Simulation summary

compound	case	functional	remark	core-level Hf 4f7/2 binding-energy shift (relative to the substrate's own line) [eV]
pristine monoclinic HfO2(001)	surface Hf atom (bonded to 5 O; 0.9 Å below the surface's top heavy atom; one of 4 alike)	HSE06 ΔSCF on r2SCAN+rVV10 geometries	its lab check passed, but had no case like this; the surface is metastable, as it has a lower form; less sure for a transition metal in a compound	0.05